We ran DFT-PBEsol on a neutral Sn antisite on the Ag site (Sn_Ag) in intermetallic AgAuSn (F-43m) (24-atom supercell) and found that its density of electronic states g(E) within roughly 0.4 eV on either side of the Fermi level is 0.359 states/eV per atom.

When intermetallic Ti2Pd5 (P-1) is calculated with hybrid DFT (HSE06), the density of electronic states g(E) within roughly 0.4 eV on either side of the Fermi level is 0.502 states/eV per atom.

When a neutral Zn antisite on the Mg site (Zn_Mg) (site 3 of 3) in Mg3Cd3Zn2O8 (magnesium cadmium zinc oxide) (Amm2) (32-atom supercell) is calculated with SOGGA11-X, the calculated width of the largest electronic gap close to E_F is 3.918 eV and the calculated E_LUMO − E_HOMO is 3.918 eV.

We ran r2SCAN+SOC on an Al substitutional on Li (Al_Li) in LiNi2P2 (lithium nickel phosphide) (I4/mmm) (1 out of 5) and found that its ΔE_sub is 1.8 eV.

We ran DFT-PBEsol on ScNbFeGe2 (scandium niobium iron germanide) (C2/m) and found that its volume is 16 Å³ per atom.

We ran hybrid DFT (HSE06) on CdSe (P42/mnm) and found that its absorption edge at α = 10 μm⁻¹ is 3.316 eV, its refractive index at a wavelength of 193 nm is 2.106 and its Im(ñ) at 193 nm is 1.365. Experiment gives CdSe (phase not stated) a refractive index of 2.55 (below the gap).

When SnMoS4 (Cm) is calculated with r2SCAN+D3(BJ), the volume is 20 Å³ per atom.

We ran r2SCAN0 on mohite (Cu2SnS3) (remark: doubtful) and found that its calculated width of the largest electronic gap close to E_F is 1.631 eV and its calculated E_LUMO − E_HOMO is 1.631 eV.